DFT results

crystal & space group & theory & net magnetic moment μ [Bohr magnetons per atom] \\
\hline
LaMnOTe2 & C2/m & DFT (PBEsol) & 0.8 \\